Computed values

| Crystal | Symmetry | Case | Theory | Result |
|---|---|---|---|---|
| orthorhombic Sc$_{3}$RuRh$_{2}$Ge$_{3}$ | Amm2 | (011) face, terminated by a half layer of Ge over Sc, Sc, Ge and Ru and, on the other side, terminated by a half layer of Ge over Rh | DFT-r2SCAN | average surface energy 2.04 J/m^2; average of the principal surface stresses (mean of both faces, tension positive) 1.4 N/m |
| rhombohedral ordered LiTa$_{0.75}$Nb$_{0.25}$O$_{3}$ | R3 | (01$\bar{1}$5) face, terminated by O (out of LiO$_{2}$) over Ta, LiO$_{2}$, O and Nb and, on the other side, terminated by O over LiO (out of LiO$_{2}$), Ta, O, LiO$_{2}$, Ta, O, LiO$_{2}$ and Nb | DFT-r2SCAN | average surface energy 1.48 J/m^2; average of the principal surface stresses (mean of both faces, tension positive) -0.8 N/m |
| W3MoS8 | P-6m2 | (0001) surface, ending in S over W, S, S and Mo and, on the other side, ending in S over W, S, S, W, S, S and Mo | r2SCAN+rVV10 | average surface energy 0.20 J/m^2; E$_{cleav}$ 24.7 meV/Å^2; average of the principal surface stresses (mean of both faces, tension positive) 0.0 N/m |
| BaUO4 | Pbcm | (001) surface, ending in O over UO and, on the other side, ending in BaO over O | DFT-r2SCAN | average surface energy 0.90 J/m^2; position of filled surface states above the valence band edge 0.15 eV; average of the principal surface stresses (mean of both faces, tension positive) -0.3 N/m |
| orthorhombic TbIrGe$_{2}$ | Immm | (001) face, terminated by 2 Tb over 2 Ge and, on the other side, terminated by 2 Ge over 2 Ir | DFT-r2SCAN | average surface energy 1.36 J/m^2; average of the principal surface stresses (mean of both faces, tension positive) -0.1 N/m |
| SrSc2O4 | Cmcm | (001) surface, ending in O over Sc and, on the other side, ending in SrO over O | DFT-r2SCAN | average surface energy 1.29 J/m^2; position of filled surface states above the valence band edge 0.17 eV; average of the principal surface stresses (mean of both faces, tension positive) -0.4 N/m |
| monoclinic Zn$_{2}$GeAs$_{3}$ | Cc | (001) face, terminated by a half layer of As over Zn$_{2}$Ge | DFT-r2SCAN | average surface energy 0.73 J/m^2; average of the principal surface stresses (mean of both faces, tension positive) 0.0 N/m |
| orthorhombic AgNb$_{3}$O$_{8}$ | Ibam | (110) face, terminated by O over O and 2 O and, on the other side, terminated by 3 O over Ag$_{2}$Nb$_{2}$ | DFT-r2SCAN | average surface energy 1.03 J/m^2; position of filled surface states above the valence band edge 0.20 eV; average of the principal surface stresses (mean of both faces, tension positive) 2.8 N/m |
| Sr2ScNbO6 | P21/c | (001) surface, ending in 2 O over ScNb and, on the other side, ending in Sr2O2 over 2 O | DFT-r2SCAN | average surface energy 1.24 J/m^2; position of filled surface states above the valence band edge 0.89 eV; average of the principal surface stresses (mean of both faces, tension positive) 1.3 N/m |
| rhabdophane-type NdPO$_{4}$ | - | (10$\bar{1}$0) face, terminated by 2 O over NdP and, on the other side, terminated by 2 O over 2 O and Nd$_{2}$P$_{2}$ | DFT-r2SCAN | average surface energy 0.62 J/m^2; position of filled surface states above the valence band edge 0.42 eV; E$_{CBM}$ − E$_{SS}$ (lowest unoccupied surface state) 0.14 eV; average of the principal surface stresses (mean of both faces, tension positive) 1.2 N/m |
| rhombohedral ordered Sn$_{0.5}$Ge$_{0.5}$Te | R3m | (10$\bar{1}$4) face, terminated by Ge over Te and, on the other side, terminated by Sn over Te | r2SCAN+rVV10 | average surface energy 0.47 J/m^2; average of the principal surface stresses (mean of both faces, tension positive) 0.4 N/m |
| orthorhombic La$_{3}$Ga$_{2}$Sn$_{3}$ | Cmcm | (001) face, terminated by a half layer of Ga over 2 La and, on the other side, terminated by a half layer of Ga over LaSn$_{3}$ | DFT-r2SCAN | average surface energy 1.13 J/m^2; average of the principal surface stresses (mean of both faces, tension positive) 0.8 N/m |
| ScNi4Sn | F-43m | (111) surface, ending in half a plane of Sn over Ni and, on the other side, ending in half a plane of Sn over 3 Ni | DFT-r2SCAN | average surface energy 1.79 J/m^2; average of the principal surface stresses (mean of both faces, tension positive) 1.7 N/m |
| monoclinic ordered BeSnAs$_{0.5}$P$_{1.5}$ | C2 | (100) face, terminated by a half layer of AsP over BeSn | DFT-r2SCAN | average surface energy 0.98 J/m^2; E$_{CBM}$ − E$_{SS}$ (lowest unoccupied surface state) 0.51 eV; average of the principal surface stresses (mean of both faces, tension positive) 1.1 N/m |
| orthorhombic barium nickel oxide (BaNiO2) | Cmcm, #63 | (111)-oriented surface, outermost layer half a layer of Ba, subsurface O | r2SCAN+U | average surface energy 1.13 J/m^2; E$_{CBM}$ − E$_{SS}$ (lowest unoccupied surface state) 0.68 eV; average of the principal surface stresses (mean of both faces, tension positive) 0.7 N/m |
| Cu2MgGeSe4 | I-42m | (101) surface, ending in half a plane of Mg over Se | DFT-r2SCAN | average surface energy 0.52 J/m^2; position of filled surface states above the valence band edge 0.12 eV; average of the principal surface stresses (mean of both faces, tension positive) -0.5 N/m |
| Ta4FeP | P4/mcc | (100) surface, ending in P over Ta and, on the other side, ending in Ta over Ta and Fe | DFT-r2SCAN | average surface energy 2.56 J/m^2; average of the principal surface stresses (mean of both faces, tension positive) -0.4 N/m |
| monoclinic Ca$_{2}$Fe$_{2}$Si$_{2}$C | C2/m | (100) face, terminated by a half layer of Ca over C and, on the other side, terminated by a half layer of Ca over Si | DFT-r2SCAN | average surface energy 1.55 J/m^2; average of the principal surface stresses (mean of both faces, tension positive) 0.4 N/m |
| orthorhombic Ba$_{7}$Ge$_{6}$ | Pnma | (010) face, terminated by a half layer of Ba over Ba and Ge and, on the other side, terminated by a half layer of Ba over BaGe$_{2}$ | DFT-r2SCAN | average surface energy 0.68 J/m^2; average of the principal surface stresses (mean of both faces, tension positive) 0.5 N/m |
| cubic La$_{6}$In$_{2}$CO | Fm$\bar{3}$m | (111) face, terminated by O over La$_{3}$In and, on the other side, terminated by La$_{3}$In over C | DFT-r2SCAN | average surface energy 0.91 J/m^2; average of the principal surface stresses (mean of both faces, tension positive) 0.4 N/m |
| rhombohedral LaMoN$_{3}$ | R3c | (0001) face, terminated by a half layer of N over Mo and, on the other side, terminated by a half layer of N over La | DFT-r2SCAN | average surface energy 1.67 J/m^2; average of the principal surface stresses (mean of both faces, tension positive) -0.9 N/m |
| SrHgSn | P63mc | (10-10) surface, ending in 2 Sr over HgSn and, on the other side, ending in HgSn over HgSn | DFT-r2SCAN | average surface energy 0.86 J/m^2; average of the principal surface stresses (mean of both faces, tension positive) 0.2 N/m |
| rhombohedral Hf$_{3}$NbAl$_{8}$ | R3m | (10$\bar{1}$1) face, terminated by a half layer of Al over Hf, 3 Al, Hf, Al and Nb and, on the other side, terminated by a half layer of Al over Hf, 3 Al and Nb | DFT-r2SCAN | average surface energy 1.70 J/m^2; average of the principal surface stresses (mean of both faces, tension positive) 2.6 N/m |
| tetragonal spinel CuMn$_{2}$O$_{4}$ | - | (001) face, terminated by Cu over 2 O and, on the other side, terminated by 2 O over 2 Mn | DFT-r2SCAN | average surface energy 0.76 J/m^2; average of the principal surface stresses (mean of both faces, tension positive) 3.0 N/m |